When Mg₈Ga₂Sn (space group C2/m, No. 12) is calculated with r²SCAN, the DOS at the Fermi level is 0.28 per eV per atom.